DFT-PBEsol run on RhCo3As4P4 (P1, no. 1) finished: E_onset (α = 10 μm⁻¹) = 0.976 eV, optical reflectivity at a wavelength of 589 nm = 51.70 %, real part of the complex refractive index at 589 nm = 5.439, optical extinction coefficient at a wavelength of 589 nm = 1.892, real part of the complex refractive index at 193 nm = 1.380, optical extinction coefficient at a wavelength of 193 nm = 2.570
DFT-HSE06 run on Cd4BeTe5 (Imm2, no. 44), (100) face, slab thickness = 6.7 Å finished: calculated band gap Eg = 2.42 eV
DFT-HSE06 run on Ga2Rh3Ca (P6/mmm, no. 191) finished: DOS near EF (about ±0.4 eV) = 0.392 states/eV per atom
r2SCAN+rVV10 run on Pd3Sc2Mg (P4/mmm, no. 123), (101) face, slab thickness = 9.3 Å finished: calculated band gap Eg = 0.00 eV
MACE-MPA-0 (machine-learned potential) run on InTiHf3 (Cmcm, no. 63) finished: bulk modulus B = 112 GPa
DFT (LDA) run on BeNaP (P-6m2, no. 187) finished: reciprocal of the direction-averaged inverse hole effective mass = 0.586 mₑ
DFT-HSE06 run on NiCo2Rh (P4mm, no. 99), (110) face, slab thickness = 3.6 Å finished: total magnetic moment per atom = 1.62 μ_B/atom
HSE12s run on beta-AuTi3, Ni replacing Au, 25% Ni doping finished: DOS near EF (about ±0.4 eV) = 0.761 states/eV per atom
DFT-r2SCAN run on In6Se3S2 (C2/m, no. 12), neutral S self-interstitial, supercell size: 33 atoms finished: DOS near EF (about ±0.4 eV) = 0.252 states/eV per atom
DFT-r2SCAN run on LaCu3Ga4 (P4/mmm) finished: cell parameter a = 4.147 angstrom, c-axis length = 8.034 angstrom
OFR2 run on trirutile VTa2O6, Zr replacing Ta, on 1 of 8 sublattice sites (remark: not the ground state; doubtful: it includes the strain energy of another functional's geometry) finished: substitution energy = -2.08 eV
DFT (LDA) run on Y2Ir5P2 (P4/mmm), neutral Ir vacancy (12-fold site), 36-atom cell, from the pure elements (remark: doubtful: it includes the strain energy of another functional's geometry) finished: E_form = 2.14 eV
DFT-PBEsol run on Ga3Al5As6Sb2 (Cm), Te substituting for Sb (next to 3 Al and 1 Ga), 1 in 6 (remark: doubtful) finished: substitution energy = 0.01 eV
DFT-PBEsol run on Pt5Mg2As2 (P4/mmm, no. 123) finished: heat of formation = -0.46 eV per atom
TM run on TiZrGe2O8 (P2, no. 3), Si replacing Ge (site 1 of 2), on 1 of 4 sublattice sites finished: calculated max. energy gap near EF = 2.834 eV, calculated occupied-unoccupied gap = 2.834 eV
OFR2 run on PtCo4Ir2 (Imm2, no. 44) finished: DOS near EF (about ±0.2 eV) = 1.190 states/eV per atom, spin polarisation near the Fermi level = -16.14 %, largest local spin magnetic moment μ_spin = 1.719 μ_B
DFT-r2SCAN run on RuIr3Sc2As4 (C222, no. 21) finished: volumetric mass density = 10.50 g/cm^3, nearest-neighbor distance averaged over all atoms = 2.557 angstrom, cell parameter a = 5.736 angstrom, b-axis lattice constant = 10.25 angstrom, c-axis length = 5.737 angstrom, mean Ru–neighbor distance (4 nearest neighbors) = 2.409 angstrom
DFT-HSE06 run on Ru2SrGeAs (I4mm, no. 107), (100) face, slab thickness = 8.5 Å finished: DOS near EF (about ±0.2 eV) = 0.477 states/eV per atom
optPBE-vdW run on Ta3CrTi2C6 (C2/m, no. 12), neutral Cr antisite on the Ta site (site 1 of 2), supercell size: 24 atoms finished: DOS near EF (about ±0.4 eV) = 0.385 states/eV per atom, spin polarisation near the Fermi level = 17.64 %, M_tot per cell = 5.213 μ_B, largest local spin magnetic moment μ_spin = 1.852 μ_B
PBEsol+SOC run on In2Pd4Ti3 (P-3m1, no. 164), (10-10) face, slab thickness = 7.7 Å finished: DOS near EF (about ±0.2 eV) = 0.884 states/eV per atom, largest local spin magnetic moment μ_spin = 0.577 μ_B, magnitude of the largest atomic orbital magnetic moment = 0.011 μ_B
DFT-PBEsol run on Sn4Bi2P (R-3m), neutral Sn vacancy (3-fold site), 28-atom cell, from the pure elements (remark: doubtful) finished: E_form = 0.92 eV
HISS+SOC run on Ba2Se3 (I41md, no. 109), (110) face, slab thickness = 12.8 Å finished: calculated lowest direct bandgap = 2.373 eV
DD-r2SCANH run on Cd8S3Se5 (P3m1, no. 156) finished: calculated max. energy gap near EF = 2.075 eV, calculated occupied-unoccupied gap = 2.075 eV
DFT-r2SCAN run on Ru6TaTi (P4/mmm, no. 123), Ni replacing Ru (next to 8 Ru and 4 Ti), on 1 of 24 sublattice sites finished: substitution energy = 0.08 eV
vdW-DF2 run on NiCoFe2 (Pmmm, no. 47) finished: DOS near EF (about ±0.2 eV) = 0.945 states/eV per atom, mean Fermi speed = 3.085 10⁵ m/s, spin polarisation near the Fermi level = -58.03 %, largest local spin magnetic moment μ_spin = 2.570 μ_B
DFT-PBEsol run on NiRhRuTa (Pmmm, no. 47), Pt replacing Ru, on 1 of 8 sublattice sites finished: substitution energy = -0.95 eV
DFT-r2SCAN run on InAgMg2Ba (I4mm, no. 107) finished: cell parameter a = 4.723 angstrom, c-axis length = 12.74 angstrom
r2SCAN+D3(BJ) run on W3S4Te2 (Cm), As substituting for Te (site 1 of 2), 1 in 6 finished: cell parameter a = 13.06 angstrom, b-axis lattice constant = 3.287 angstrom, c-axis length = 10.02 angstrom, average distance from the dopant site to its 3 nearest neighbors = 2.551 angstrom, ΔV/V (per-atom volumes) = -1.859 %
EAM (force field) run on CuNi3Ti2 (P-3m1, no. 164), (11-20) face, slab thickness = 4.1 Å finished: E_surf = 1.65 J m⁻²
DFT-r2SCAN run on Bi2Te3, neutral missing Bi atom (6-fold site) in a sheet, supercell size: 30 atoms (remark: doubtful) finished: work function = 4.05 eV
DFT-r2SCAN run on Pd2Pt5Sc (C2/m, no. 12), Au replacing Pt (next to 8 Pt and 4 Sc), on 1 of 20 sublattice sites finished: DOS near EF (about ±0.4 eV) = 0.884 states/eV per atom
PET-OMat-S (machine-learned potential) run on Zr2Hf5N2 (C2/m, no. 12), (010) face, slab thickness = 6.6 Å finished: E_surf = 1.49 J m⁻²